## strontium lead sulfide SrPb3S4 (space group No. 65), Cl dopant on a S site (ClS) (next to 5 Pb and 1 Sr), 1 out of 16
r2SCAN results
lattice constant a: 8.479 Å
unit cell dimension b: 12.02 Å
c: 4.277 Å
avg. dopant–NN distance (6 neighbors): 3.146 Å
ΔV_atom/V_atom: 1.063 %

## Co8C3N (space group No. 12)
PBEsol results
cell volume per atom: 8.8 Å³/atom

## Rh-Ni compound Rh4Ni (space group No. 139), neutral Ni vacancy (VNi), 25-atom simulation cell
PBEsol results
average DOS within approximately ±0.4 eV of the Fermi level: 1.504 states/eV per atom

## LaRhNiAl2 (space group Cmme), Cu substituting for Rh, 1 in 6
BLYP results
remark: doubtful: it includes the strain energy of another functional's geometry
substitution energy E_sub: 1.54 eV

## TiSi2-type RuAl2, Te dopant on a Ru site (TeRu), 1 out of 8
LDA results
remark: doubtful: it includes the strain energy of another functional's geometry
substitution energy E_sub: 6.03 eV

## Ir4Ni (space group I4/m), (100) surface, 11.9 Å film
PET-OMat-S (machine-learned potential) results
E_surf: 3.11 J/m^2

## ordered Ta0.875Nb0.125 (space group No. 139)
HSE06 results
average DOS within approximately ±0.4 eV of the Fermi level: 1.105 states/eV per atom

## strontium manganese oxide Sr3Mn2O7 (space group No. 139), Fe dopant on a Mn site (FeMn), 1 out of 8
PBE0 results
remark: not the ground state
calculated ε(lowest unoccupied) − ε(highest occupied): 0.000 eV
net spin magnetic moment per cell: 25 μB
largest single-site spin moment (m_max): 3.523 μB

## yttrium scandium phosphide YSc5P6 (space group No. 12), (010) face, 11.3 Å slab
N12 results
average DOS within approximately ±0.2 eV of the Fermi level: 0.233 states/eV per atom

## Sc-Ru-Ni compound Sc2RuNi (space group No. 225), Lu dopant on a Sc site (LuSc), 1 out of 16
TM results
remark: doubtful: it includes the strain energy of another functional's geometry
substitution energy E_sub: 0.25 eV

## TiVSn2S8 (space group C2/m)
LDA results
average DOS within approximately ±0.4 eV of the Fermi level: 0.447 states/eV per atom
spin polarization around the Fermi energy: 38.49 %
largest single-site spin moment (m_max): 0.816 μB

## LaTe2S, neutral Te vacancy (VTe) in a sheet, 32-atom simulation cell
HISS results
average DOS within approximately ±0.4 eV of the Fermi level: 0.129 states/eV per atom

## Zr-Ti-Co compound ZrTi4Co (space group No. 123), (110) face, 4.2 Å slab
r2SCAN results
average DOS within approximately ±0.2 eV of the Fermi level: 1.032 states/eV per atom
largest single-site spin moment (m_max): 1.207 μB

## Pd3Te2 (space group Ibam)
r2SCAN results
cell volume per atom: 20.0 Å³/atom

## Ni-Cu compound Ni2Cu13 (space group No. 2), neutral Cu-on-Ni antisite defect (CuNi), 30-site supercell, μ_Cu at the Cu-rich limit
r2SCAN results
defect formation enthalpy ΔH_f: -0.01 eV

## ordered ZrS1.5Se0.5 (space group No. 12), ultrathin sheet, 1 ML
HSE03 results
CBM depth below vacuum: 5.12 eV

## hexagonal MoSi2
HSE06 results
calculated widest DOS gap near the Fermi level E_F: 0.562 eV
calculated ε(lowest unoccupied) − ε(highest occupied): 0.562 eV

## Pt-Ni-Al compound Pt2NiAl3 (space group No. 160), neutral Pt vacancy (VPt) (next to 5 Al and 3 Ni), 24-site supercell, all Δμ = 0 relative to the elemental phases
OFR2 results
remark: doubtful: it includes the strain energy of another functional's geometry
defect formation enthalpy ΔH_f: 2.91 eV

## rubidium gallium phosphide RbGaP (space group No. 12), (010) face, 5.9 Å slab
rMS-RPBEl results
remark: doubtful: it includes the strain energy of another functional's geometry
E_surf: 0.23 J/m^2

## tetragonal MnV2O4 (space group No. 141), Cu dopant on a Mn site (Cu_{Mn}), 1 out of 4
r2SCAN results
remark: not the ground state
lattice constant a: 5.944 Å
c: 8.528 Å
avg. dopant–NN distance (4 neighbors): 1.990 Å
ΔV_atom/V_atom: -1.485 %

## silver fluoride AgF3 (space group No. 204), O dopant on a F site (OF), 1 out of 24
HSE06 results
remark: doubtful: it includes the strain energy of another functional's geometry
substitution energy E_sub: 3.43 eV

## Fe-Pt-Ni compound FePt3Ni3 (space group No. 8)
PBEsol results
cell volume per atom: 12.9 Å³/atom

## Ag4CdGe2S7 (space group No. 9)
PBEsol+D3(BJ) results
calculated widest DOS gap near the Fermi level E_F: 0.688 eV
calculated ε(lowest unoccupied) − ε(highest occupied): 0.688 eV

## Fe11Si (space group C2/m), Os substituting for Fe (site 1 of 5), 1 in 33
r2SCAN results
substitution energy E_sub: 0.59 eV